Computed values

LDA predicts that ZrPtSi<sub>2</sub> (space group Pmn2<sub>1</sub>, #31) (+1.5% biaxial strain parallel to (001)) has a density of states within about 0.2 eV of the Fermi level of 0.264 states/eV per atom, an energy relative to the unstrained cell of 6.468 meV/atom and a mean in-plane stress, positive in tension of 4.471 GPa. optB88-vdW predicts that V<sub>3</sub>B<sub>4</sub> (space group Immm, #71) (-1.6% biaxial strain parallel to (001)) has a density of states within about 0.2 eV of the Fermi level of 0.411 states/eV per atom, an energy relative to the unstrained cell of 9.337 meV/atom and a mean in-plane stress, positive in tension of -11.06 GPa. PBE gives ordered Hf<sub>0.5</sub>Ti<sub>0.5</sub>Ge (space group Cmmm, #65) (+3% strain along the [010] axis, no transverse cell relaxation) a density of states within about 0.2 eV of the Fermi level of 0.517 states/eV per atom, an energy relative to the unstrained cell of 5.266 meV/atom and a uniaxial stress, positive in tension of 3.445 GPa. PW91 gives IrCo<sub>2</sub>Al<sub>6</sub> (space group P4/mmm, #123) (4 GPa) a density of states within about 0.2 eV of the Fermi level of 0.398 states/eV per atom. PBEsol gives MoVC2 (space group Pmma) (+1.5% biaxial strain in the (010) plane) a density of states within about 0.2 eV of the Fermi level of 0.618 states/eV per atom. PBE predicts that AuPd (space group P4/mmm, #123) (at the lattice parameters of AuCu) has a density of states within about 0.2 eV of the Fermi level of 0.734 states/eV per atom, a shear modulus (Hill average) of 43.50 GPa, a Young's modulus (Hill average) of 123.6 GPa, an elastic constant C11 of 300.7 GPa, an elastic constant C12 of 215.7 GPa and an elastic constant C13 of 260.1 GPa. r²SCAN gives ScCu2 (space group I4/mmm) (+1.6% biaxial strain in the (001) plane) a density of states within about 0.2 eV of the Fermi level of 0.356 states/eV per atom, a mean Fermi velocity of 5.420 10⁵ m/s, an energy relative to the unstrained cell of 3.204 meV/atom and a mean in-plane stress, positive in tension of 2.281 GPa. PBE predicts that A15 Nb3Ga (space group Pm-3n) has a density of states within about 0.2 eV of the Fermi level of 1.555 states/eV per atom. r²SCAN predicts that NaCd (space group Pmmn) (-1.2% uniaxial strain along [100]) has a density of states within about 0.2 eV of the Fermi level of 0.366 states/eV per atom. PBEsol gives NiAl3 (space group R-3m) (remark: doubtful) a density of states within about 0.2 eV of the Fermi level of 0.290 states/eV per atom. r²SCAN predicts that PtNiGeSi (space group P21/m) (+6.75% shear strain between [001] and [010]) has a density of states within about 0.2 eV of the Fermi level of 0.350 states/eV per atom. LDA gives a sheet of Sn2SeTe (on the lattice of Ge2SeTe) a density of states within about 0.2 eV of the Fermi level of 0.239 states/eV per atom. PBEsol gives L12 NbCo3 (space group Pm-3m) a density of states within about 0.2 eV of the Fermi level of 0.989 states/eV per atom and a mean Fermi velocity of 2.668 10⁵ m/s. LDA predicts that AgCu2Sb (space group F-43m) (at 4 GPa) has a density of states within about 0.2 eV of the Fermi level of 0.326 states/eV per atom and a mean Fermi velocity of 6.280 10⁵ m/s. PBE+D3 gives InBAs<sub>2</sub> (space group P3m1, #156) a density of states within about 0.2 eV of the Fermi level of 0.173 states/eV per atom. PBE predicts that Ru3Nb2N5 (space group R-3m) (on the lattice of Ti3Nb2N5) (remark: doubtful) has a density of states within about 0.2 eV of the Fermi level of 0.523 states/eV per atom and a largest spin moment on one atom of 1.237 μB. GFN1-xTB (tight binding) gives Mo<sub>2</sub>CoS<sub>4</sub> (space group C2/m, #12) (+2% biaxial strain parallel to (010)) a density of states within about 0.2 eV of the Fermi level of 0.725 states/eV per atom, an energy relative to the unstrained cell of 7.742 meV/atom and a mean in-plane stress, positive in tension of 3.749 GPa. WC gives ordered Hf<sub>0.5</sub>Ti<sub>0.5</sub>Si (space group P2<sub>1</sub>/m, #11) (-1.2% biaxial strain parallel to (001)) a density of states within about 0.2 eV of the Fermi level of 0.283 states/eV per atom. PBEsol gives CdIn<sub>2</sub>GeO<sub>6</sub> (space group P-6m2, #187) a density of states within about 0.2 eV of the Fermi level of 0.086 states/eV per atom. WC gives Au2SrSnO4 (space group P-3m1) (remark: doubtful) a density of states within about 0.2 eV of the Fermi level of 0.724 states/eV per atom. AM05 predicts that PbSiCSn (space group P3m1, #156) has a density of states within about 0.2 eV of the Fermi level of 0.327 states/eV per atom. PBE predicts that CoSn2 (space group I4/mcm) has a density of states within about 0.2 eV of the Fermi level of 0.544 states/eV per atom. PBE predicts that Na2VOsO6 (space group R-3m) (lattice fixed to that of Na2NbOsO6) has a density of states within about 0.2 eV of the Fermi level of 0.370 states/eV per atom. RPBE gives VN (space group P6<sub>3</sub>/mmc, #194) (-1% biaxial strain parallel to (0001)) a density of states within about 0.2 eV of the Fermi level of 0.342 states/eV per atom and a mean Fermi velocity of 2.762 10⁵ m/s. PBEsol predicts that Ca<sub>2</sub>SnSb (space group Amm2, #38) has a density of states within about 0.2 eV of the Fermi level of 0.563 states/eV per atom and a mean Fermi velocity of 4.813 10⁵ m/s. PBE predicts that AlPd<sub>6</sub>Au (space group P4/mmm, #123) has a density of states within about 0.2 eV of the Fermi level of 0.913 states/eV per atom. WC predicts that ordered Hf<sub>0.5</sub>Zr<sub>0.5</sub>C (space group R-3m, #166) has a density of states within about 0.2 eV of the Fermi level of 0.149 states/eV per atom. r²SCAN predicts that SnSi2CGe2 (space group Cm) (-1.2% biaxial strain in the (001) plane) (remark: doubtful) has a density of states within about 0.2 eV of the Fermi level of 0.142 states/eV per atom. rSCAN gives Co<sub>2</sub>HfSi<sub>2</sub> (space group I4/mmm, #139) (-1.5% biaxial strain parallel to (001)) a density of states within about 0.2 eV of the Fermi level of 0.410 states/eV per atom. r²SCAN predicts that Al<sub>3</sub>Ge<sub>2</sub> (space group P4/mbm, #127) (remark: doubtful) has a density of states within about 0.2 eV of the Fermi level of 0.394 states/eV per atom. optB88-vdW gives TaVH (space group Cm, #8) (-1% biaxial strain parallel to (001)) a density of states within about 0.2 eV of the Fermi level of 0.641 states/eV per atom, a mean Fermi velocity of 4.285 10⁵ m/s, an energy relative to the unstrained cell of 1.139 meV/atom and a mean in-plane stress, positive in tension of -1.821 GPa. PBEsol gives GeHgSTe (space group P4/mmm, #123) a density of states within about 0.2 eV of the Fermi level of 0.259 states/eV per atom and a mean Fermi velocity of 7.168 10⁵ m/s.